Calculated properties

compound; space group; case; functional; remark; result
Gd2Ti2O7 (gadolinium titanium oxide); Cmc21, no. 36; (100)-oriented surface, top layer Gd2Ti2O7, then Gd2Ti2O7; r²SCAN; -; "filled surface states above valence top 0.12 eV; tensile surface stress averaged over directions 1.9 N/m"
zinc-blende GaAs; F-43m; S on As's site next to Te on As's site; HSE; the host may rearrange around S_As–Te_As(0); "transition level above valence band (+2/0) 1.20 eV; transition level below conduction band (+2/0) 0.15 eV"
SrAgTeF; P4/nmm; (102) surface, ending in AgF over Te; r²SCAN; -; "filled surface states above valence top 0.48 eV; tensile surface stress averaged over directions 0.4 N/m"
BiSbTe3; R3m, no. 160; point defect H_i, defect formation energy minimized over growth conditions; r2SCAN+rVV10 with HSE06 band edges; further charges may be stable; formation energy with Fermi level in mid gap 1.54 eV
ordered KMgAs0.5P0.5; P4mm, no. 99; point defect O_P, defect formation energy minimized over growth conditions; r2SCAN+rVV10 with HSE06 band edges; -; "formation energy with Fermi level at valence band top (charge +1) 0.67 eV; formation energy with Fermi level at valence band top (charge 0) 2.33 eV; formation energy with Fermi level at valence band top (charge -1) 4.75 eV"
Ca2SnO4; Imma; interstitial H; DD-RSH-CAM; -; "transition level above valence band (+1/-1) 4.83 eV; transition level below conduction band (+1/-1) 0.65 eV"
La4Al2O9; P21/c; Zr on La's site, site 4e at 0.47 0.58 0.19; HSE; -; "transition level above valence band (+1/0) 5.12 eV; transition level below conduction band (+1/0) 0.59 eV; transition level above valence band (0/-1) 5.44 eV; transition level below conduction band (0/-1) 0.28 eV"
Cs2KVF6 (cesium potassium vanadium fluoride); R-3m, no. 166; (10-11)-oriented surface, top layer a half-occupied layer of K, then Cs; r2SCAN+U; -; moment within spheres of topmost atoms (V) 1.51 μB